An O atom (bonded to 3 In and 1 Zn; 2.77 Å from the defect) at an O vacancy holding one H (charge +1; as H on metal; the missing O was bonded to 3 In and 1 Zn; nearest metals In at 2.0 Å, In at 2.2 Å, Zn at 2.2 Å, In at 2.7 Å and In at 3.5 Å) in amorphous mixed oxide of indium, gallium and zinc in the atomic proportions 5:1:3 was studied in LAK on r2SCAN geometries (remark: such values missed their lab check; a learned potential made the glass), where its ¹⁷O quadrupole coupling constant (C_Q) equals -2.77 MHz.
Within LAK on r2SCAN geometries, an O atom (bonded to 4 Zn; 2.56 Å from the defect) at an O vacancy holding one H (charge +1; as H on metal; the missing O was bonded to 1 In, 1 Ga and 2 Zn; nearest metals Zn at 1.6 Å, In at 2.0 Å, Ga at 2.5 Å, Zn at 3.1 Å and Zn at 3.3 Å) in amorphous mixed oxide of indium, gallium and zinc in the atomic proportions 1:1:2 (remark: such values missed their lab check; a learned potential made the glass; includes a lasting rearrangement of the glass) is found to have a ¹⁷O quadrupole coupling constant (C_Q) of -1.82 MHz.